- the reaction NH3* + O* → NH2* + OH* on Mo(321): r2SCAN+rVV10//rev-vdW-DF2 (remark: the same calculation in rev-vdW-DF2 missed its lab check; a lower minimum lies just before the saddle) Ea relative to separately adsorbed reactants 0.62 eV
- hydroxylated (-111) surface of monoclinic ZrO2, with 4.5 bridging OH groups per nm², reaction [C4H8O]H* + Ru(EtCp)2 → [C4H8O]Ru(EtCp)* + EtCpH (Ru(EtCp)2 = bis(ethylcyclopentadienyl)ruthenium) at a full inhibitor layer of butanal (bound by butanal + H* → C4H9O*; 3.0 per nm²), A = 1.33 nm² per cell: rev-vdW-DF2//r2SCAN+rVV10 (remark: not checked against measurements; the separated products may be too high) reaction energy including product desorption, relative to the separated reactants 1.53 eV
- hydrogenated amorphous silicon carbide (SiC:H) with 42% H (modelled as Si40C44H60), reaction Si-Si + H2O → Si-OH + H-Si of one molecule with one Si-Si bond, at one 2.49 Å bond picked for a low product, with the attacked Si bonded to 1 H, 2 C and 1 Si, and the leaving Si to 3 C and 1 Si at angles of 98°, 107° and 135° to the bond: PBE0-D3(BJ) on r2SCAN+rVV10 geometries (remark: the glass is a bond-switching model) calculated Eg(Γ) before the molecule arrives 4.47 eV, calculated Γ-point band gap of the supercell in the pre-reaction complex 4.46 eV, calculated supercell bandgap at the Γ point in the transition state 4.19 eV, calculated Eg(Γ) of the product cell 4.56 eV
- exchange reaction SiCl(CH3)3(g) + Zn(C2H5)2(g) → Si(CH2CH3)(CH3)3(g) + Zn(C2H5)Cl(g): PW6B95-D3(BJ)//ωB97X-D3(BJ) (remark: not checked against measurements) enthalpy of reaction at 298 K -55.2 kJ mol⁻¹
- Gd-substituted wurtzite GaN (16.7% cation-site substitution), uniform switching path through layered-hexagonal, (0001) film, ε_biax = +1%, one quasirandom Ga40Gd8N48 cell: DFT (PBEsol) Ps = ΔP/2 along the c axis 116.2 μC/cm2
- the gas-phase reaction GaCpMe2 → GaMe2 + Cp: PBE0-D3(BJ) smallest Ga-C interatomic distance to the leaving ligand in the reactant 2.177 Å, longest gallium-carbon distance to the departing ligand in the reactant 3.187 Å, sum of Wiberg-Mayer bond orders to the leaving ligand 1.00, q_Bader(LG), reactant (LG = leaving group) -0.49 e, unrelaxed electronic dissociation energy 327 kJ mol⁻¹
- reaction Rh(chd)* + O* → Rh* + cyclo[CH(O)CHCH2CH2CHCH]* on Rh(211), chd: 1,3-cyclohexadiene: RPBE//rev-vdW-DF2 (remark: this method puts whole depositions too far uphill) reaction energy for separately adsorbed reactants and products 1.47 eV
- an O vacancy near the interface of Al2O3 on cation-terminated In0.5Ga0.5As(001), 0.1 Å into the In0.5Ga0.5As from interface 1, the upper cation-terminated (001) face of In0.5Ga0.5As against Al2O3, total charge 0, reaction: the O vacancy + H2 → 2 H on its cations: r2SCAN meta-GGA (remark: one path at one site in one model; an end point may not be fully relaxed; not checked against measurements) formation energy of the initial state from the neutral site and gas-phase H2 0.01 eV, saddle-point energy relative to the neutral site and H2 at infinite separation 1.99 eV
- adsorbed SiH2Br on Si-terminated tetragonal MoSi2(112): optB88-vdW//rev-vdW-DF2 (remark: the same calculation in rev-vdW-DF2 missed its lab check; some starts fell apart, so it may be short-lived) formation energy relative to SiH4(g), HBr(g) and H2(g) -1.77 eV
- α-quartz SiO2 (space group P3221), interstitial K, charge +1, atom: Si with 4 O at 1.59 to 1.64 Å, 3.0 Å from the defect: HSE06 ΔSCF on r2SCAN geometries (remark: such values missed their lab check; the frozen core may make Si's shifts 10 to 20% too large) Si 2p core-level shift (CLS) referenced to the ideal bulk crystal 1.15 eV
- a-Si3N4 with an areal density of 4.3 per nm² for NH2 and 4.3 per nm² for NH, reaction N-H* + Hf(NMe2)4 → N-Hf(NMe2)3* + HNMe2 (Hf(NMe2)4 = tetrakis(dimethylamido)hafnium) at a full inhibitor layer of hexafluoroacetylacetone (enol) (bound by Hhfac + NH2* → C5HO2F6* + NH3; 1.7 per nm²), A = 1.16 nm², P = 10 Pa: transition-state theory on rev-vdW-DF2//r2SCAN+rVV10 (remark: not checked against measurements; its edge-sharing tetrahedra may be unusually reactive; one patch of a glass that a learned potential made; the slab has a lower form; with estimated vibrations) Arrhenius activation energy of the reaction from the adsorbed state at 250 °C 2.14 eV, log10[k(250 °C)/s⁻¹] for the adsorbed precursor state reacting -12.0, log10 of the reaction probability per impingement at T = 250 °C -26.7
- vacant O site near the boundary between Al2O3 and GaN(0001), depth 3.6 Å in a-Al2O3 from interface 1 with the Ga face (0001) of GaN, site with 3 Al neighbours: HSE06 hybrid DFT (remark: one site in one model; shallow levels aren't counted; a lower structure may be missing) equilibrium charge state with EF = E_VBM of GaN 2 e, q (EF at GaN CBM) 0.00 e